Computed values

| formula | symmetry | system | theory | remark | result |
|---|---|---|---|---|---|
| quartz (SiO2) | P3221 | pair made of a Si monovacancy and a C-for-Si substitution (VSi–CSi), spin-1/2 center with charge -3 and roughly C1 symmetry | DD-PBE0 on HSE06 geometries | HSE06, which gave the structure, may spread the hole too far | total spin population on the C atoms 0.00 electrons; total spin population on the O atoms 0.99 electrons; total spin population on the Si atoms 0.01 electrons |
| 4H-SiC | P63mc | pair made of a Si monovacancy and a Mg-for-Si substitution (VSi–MgSi), 4H structure, complex on a Si k-site and a second Si k-site, net charge +1, spin state S = 3/2, approximate point group C1 | r2SCAN on HSE06 geometries | a state with opposed spins is lower; the ground state is unsure | total spin population on the C atoms 2.82 electrons; total spin population on the Mg atoms 0.05 electrons; total spin population on the Si atoms 0.13 electrons |